First-principles data

HSEsol predicts that the (010) facet of monoclinic Sc2AlNbO7 [Cm] (13.3 Å thin film) has a calculated smallest direct gap of 5.409 eV. DFT (LDA) gives the (10-10) surface of Zr3CoNi2Al3 [P-62m] (17.6 Å film) (remark: doubtful: it includes the strain energy of another functional's geometry) a surface energy of 2.33 J/m².